First-principles data

DFT-PBE gives the (001) surface of orthorhombic WCoB (Pnma) (6.6 Å film) (remark: doubtful: it includes the strain energy of another functional's geometry) a specific surface energy of 4.0 J m-2. DFT-r2SCAN gives the (010) surface of orthorhombic TaWMo2 (Cmm2) (9.1 Å film) a specific surface energy of 3.0 J m-2. DFT-PBE gives the (11-20) surface of rhombohedral ordered Sc0.75Al0.25N (R-3m) (6.2 Å film) (remark: doubtful: it includes the strain energy of another functional's geometry) a specific surface energy of 2.4 J m-2. DFT-PBE predicts that the (110) surface of tetragonal ordered Ti0.5Zr0.5C (P4/mmm) (20.5 Å film) has a specific surface energy of 1.4 J m-2. DFT-PBEsol gives the (010) surface of orthorhombic NiGe (Pnma) (6.9 Å film) a specific surface energy of 1.7 J m-2. rVV10 predicts that the (001) surface of cubic InTe (Fm-3m) (15.7 Å film) has a specific surface energy of 0.4 J m-2. DFT (LDA) gives the (0001) surface of trigonal Sc2O3 (P-3m1) (11.1 Å film) (remark: doubtful: it includes the strain energy of another functional's geometry) a specific surface energy of 0.9 J m-2. PET-MAD-S 1.6 (machine-learned potential) predicts that the (110) surface of cubic ZnTe (F-43m) (6.4 Å film) has a specific surface energy of 0.4 J m-2. Experimentally, it has a surface energy of 0.56 J/m² ((110) face, fracture energy, fracture experiments). DFT (LDA) gives the (001) surface of rock salt SrS (Fm-3m) (17.7 Å film) a specific surface energy of 0.5 J m-2. DFT-PBEsol predicts that the (11-20) surface of rhombohedral Ca2N (R-3m) (8.9 Å film) has a specific surface energy of 0.9 J m-2. DFT-PBEsol gives the (001) surface of monoclinic FeTi2S4 (C2/m) (15.0 Å film) (remark: doubtful: it includes the strain energy of another functional's geometry) a specific surface energy of 1.8 J m-2. DFT-PBEsol gives the (11-20) surface of trigonal Ag2PdSn (P3m1) (6.1 Å film) a specific surface energy of 0.8 J m-2.